{"compound": "strontianite (strontium carbonate)", "space_group": "Pnma, #62", "system": "(001)-oriented surface, d_slab = 12.7 Å", "method": "r²SCAN", "remark": "doubtful: it includes the strain energy of another functional's geometry", "surface formation energy [J m-2]": 0.7}
{"compound": "Si5C3Ge2", "space_group": "Cm", "method": "GGA-PBEsol", "a [Å]": 5.926, "unit-cell parameter b [Å]": 17.13, "cell parameter along the c axis [Å]": 3.262}
{"compound": "YZrPt2", "space_group": "Amm2, #38", "method": "GGA-PBEsol", "heat of formation [eV atom⁻¹]": -1.1}
{"compound": "Pb3SiGe2Sn2", "space_group": "Fmm2, #42", "method": "PW91", "remark": "doubtful: it includes the strain energy of another functional's geometry", "formation energy referenced to the Pmm2 phases of Si2GeSn and Pb2GeSn [meV per atom]": 45.63}
{"compound": "W2Mo2Se6TeS", "system": "atomically thin sheet", "method": "LDA", "remark": "doubtful", "EA [eV]": 3.9}
{"compound": "Cd4Te3S", "space_group": "P-43m", "method": "PET-OMat-S (machine-learned potential)", "compression modulus [GPa]": 38}
{"compound": "Sc2O2S", "space_group": "P63/mmc", "system": "neutral O vacancy, 30-atom cell", "method": "r²SCAN", "mean outward relaxation of the nearest neighbours around the defect [Å]": 0.051, "maximum host-atom displacement Δr_max [Å]": 0.069}
{"compound": "InSb", "system": "(110) film, about 12 Å thick", "method": "r²SCAN", "EA [eV]": 4.0}
{"compound": "Ga2TeSe", "space_group": "P-3m1, #164", "system": "atomically thin sheet, 1L", "method": "r²SCAN+D4", "remark": "doubtful", "E_vac − E_VBM [eV]": 5.7}
{"compound": "Na3LiF4", "space_group": "Pm-3m, #221", "method": "HSE06@PBE", "calculated band gap [eV]": 8.6}
{"compound": "TaNb2CN2 (010)", "space_group": "Imm2, #44", "system": "d_slab = 8.8 Å", "method": "PET-MAD-S 1.6 (machine-learned potential)", "surface formation energy [J m-2]": 1.4}
{"compound": "RbLi2CaSe4", "space_group": "Cm, #8", "system": "V(Rb)^{0}, 32-atom simulation cell, with respect to the elemental phases", "method": "GGA-PBE", "remark": "doubtful: it includes the strain energy of another functional's geometry", "defect formation enthalpy ΔH_f [eV]": 2.7}
{"compound": "cadmium chloride (CdCl2)", "space_group": "R-3m, #166", "system": "atomically thin sheet, 1L", "method": "PET-OMAD-S+D3(BJ) (machine-learned potential)", "cleavage energy E_cl [J m-2]": 0.3}
{"compound": "IrPt7", "space_group": "Cmmm, #65", "method": "GGA-PBE", "DOS near E_F (about ±0.4 eV) [states/eV per atom]": 1.458}
{"compound": "SnO2", "space_group": "P3221", "system": "(0001) surface, 8.5 Å film", "method": "GGA-PBEsol", "remark": "doubtful: it includes the strain energy of another functional's geometry", "surface formation energy [J m-2]": 0.3}
{"compound": "Ta4Nb2AsPC4", "space_group": "Cm, #8", "method": "PET-OMAD-S (machine-learned potential)", "volume [Å³/atom]": 14}
{"compound": "In2GaAlSb4", "space_group": "R3m", "system": "(11-20) surface, 4.6 Å film", "method": "revPBE", "E_vac − E_VBM [eV]": 4.7}
{"compound": "GeSi3 (110)", "space_group": "Cmcm, #63", "system": "H-capped slab of thickness 19.0 Å", "method": "r²SCAN", "E_vac − E_VBM [eV]": 4.7}
{"compound": "AgCu2Al3", "space_group": "P2/m, #10", "system": "V(Ag)^{0}, 36-atom simulation cell, with respect to the elemental phases", "method": "r²SCAN", "remark": "doubtful: it includes the strain energy of another functional's geometry", "defect formation enthalpy ΔH_f [eV]": 0.5}
{"compound": "HfZrP2I2", "system": "atomically thin sheet", "method": "WC", "E_vac − E_VBM [eV]": 5.5}
{"compound": "Si3CO8", "space_group": "C2, #5", "system": "H(i)^{0}, supercell size: 24 atoms", "method": "r²SCAN", "calculated E_gap (HOMO-LUMO) [eV]": 2.835}
{"compound": "WCoSi4", "space_group": "P4/mmm", "system": "Al substituting for Co, 1 in 4", "method": "GGA-PBEsol", "substitutional energy [eV]": 4.0}
{"compound": "Mo3SnS8", "space_group": "P-6m2, #187", "system": "Re(Mo) (site 2 of 2), Re doping level: 16.7%", "method": "rev-vdW-DF2", "remark": "doubtful", "net spin magnetic moment per cell [μ_B]": 0.350, "maximum local spin moment [μ_B]": 0.322}
{"compound": "Pt4GeSi3", "space_group": "P21/m, #11", "method": "r²SCAN", "a [Å]": 8.247, "unit-cell parameter b [Å]": 3.624, "cell parameter along the c axis [Å]": 8.282, "lattice parameter β (conventional cell) [°]": 93.39}